Calculated properties

La4As2TeS (space group Imma), (110) surface, 9.2 Å film by PET-OMAD-S (machine-learned potential) => surface energy 0.49 J/m²
GaIn$_{3}$Sb$_{4}$ (space group C2), neutral vacant Sb site (site 2 of 2), 24-site supercell by r²SCAN+SOC => density of states within about 0.4 eV of the Fermi level 0.395 states/eV per atom
AlScGe (space group P4/nmm) by revTPSS => density of states within about 0.4 eV of the Fermi level 0.497 states/eV per atom
HfSn3S5Se3 (space group Cm), I substituting for Se (site 2 of 3), 1 in 6 by r2SCAN meta-GGA => theoretical widest gap near the Fermi level 0.531 eV, theoretical gap between filled and empty levels 0.000 eV
SnSb$_{2}$Te$_{4}$ (space group R$\bar{3}$m) by r²SCANh => theoretical widest gap near the Fermi level 0.675 eV, theoretical gap between filled and empty levels 0.675 eV
AlInSe$_{2}$ (space group Pmn2$_{1}$) by r2SCAN meta-GGA => mean electron mass 0.23 electron masses
Heusler MnCo2Si (space group Fm-3m), Na substituting for Si, 1 in 8 by r2SCAN meta-GGA => lattice constant a 5.605 Å, mean distance from the doped site to its 8 nearest neighbours 2.529 Å, change in volume per atom 1.128 %
AgBaSbSe$_{3}$ (space group P2$_{1}$/m) by HSE06 hybrid DFT => mean electron mass 0.27 electron masses
Rh$_{2}$ScSi (space group I4/mmm) by SCAN+rVV10 => density of states within about 0.4 eV of the Fermi level 0.287 states/eV per atom
InPdCa$_{4}$(100) surface (space group C2/c), 8.5 Å thick film by r2SCAN meta-GGA => work function 2.50 eV
In$_{3}$Ti$_{5}$ (space group P6$_{3}$/mcm), Cd dopant on an In site, 1 out of 12 by r2SCAN meta-GGA => density of states within about 0.4 eV of the Fermi level 1.132 states/eV per atom
TaNbCAs (space group P-6m2), Ga substituting for As (next to 6 Nb), 1 in 8 by AM05 => density of states within about 0.4 eV of the Fermi level 0.326 states/eV per atom
Ga$_{6}$Cu$_{2}$AsP$_{3}$Te$_{4}$ (space group Fmm2) by DFT (PBEsol) (remark: doubtful: the gap is so narrow that the bands may be inverted) => hole mass (harmonic mean over directions) 0.105 m_e
NbTiSi$_{4}$(001) surface (space group C2/m), 14.3 Å thick film by rVV10 => density of states within about 0.2 eV of the Fermi level 0.466 states/eV per atom
FePd3Ni2 (space group P2/m) by r2SCAN meta-GGA => longitudinal speed of sound in a polycrystal 5.320 km/s, transverse speed of sound in a polycrystal 2.742 km/s, elastic Debye temperature 387.3 K
IrPd2Sn4 (space group R-3m), (11-20) surface, 10.5 Å film by r2SCAN meta-GGA => surface energy 1.04 J/m²
In$_{2}$Rh$_{3}$Ti (space group P4/mmm), Ta dopant on a Ti site, 1 out of 4 by r2SCAN meta-GGA => lattice constant a 3.099 Å, lattice constant c 10.11 Å, mean distance from the doped site to its 8 nearest neighbours 2.647 Å, change in volume per atom 1.073 %
Ta4Mo4S2Se13I (space group Cm) by PBEsol+DMFT => largest lasting moment of a d shell in the paramagnet 0.194 μB, largest instantaneous moment of a d shell 1.781 μB
Au2Cu2SnSb (space group I4mm) by r2SCAN meta-GGA => lattice constant a 4.211 Å, lattice constant c 12.48 Å, density 11.42 g/cm³, mean distance to the nearest neighbour 2.688 Å, shortest distance between two atoms 2.650 Å
Zr8Bi (space group I4/mmm), neutral Zr vacancy (next to 1 Bi and 11 Zr), 27-atom cell by r²SCAN+SOC => density of states within about 0.4 eV of the Fermi level 1.128 states/eV per atom
K2Cd3SnP4 (space group P1), neutral Cu interstitial, 30-atom cell, from the pure elements by OFR2 (remark: doubtful: it includes the strain energy of another functional's geometry) => defect formation energy 0.94 eV
Au$_{2}$VNb$_{2}$ (space group I4/mmm), neutral vanadium-on-Au antisite, 25-site supercell by optPBE-vdW => density of states within about 0.4 eV of the Fermi level 0.883 states/eV per atom
fluorite-type RaF$_{2}$(110) surface, 6.7 Å thick film by r2SCAN meta-GGA => surface energy 0.46 J/m²
SnSc$_{2}$N(11$\bar{2}$0) surface (space group P6$_{3}$/mmc), 6.5 Å thick film by DFT-LDA => work function 3.29 eV